Calculated properties

crystal  space group  theory  remark  excess enthalpy over a mechanical mixture of C2/m CsBeCl₃ and C2/m CsBeBr₃ [meV atom⁻¹]
Cs₂Be₂Br₃Cl₃  P1  AM05  doubtful: it includes the strain energy of another functional's geometry  -5.084
Cs2Be2Br5Cl  Cm  DFT-HSE06  doubtful: it includes the strain energy of another functional's geometry  -3.747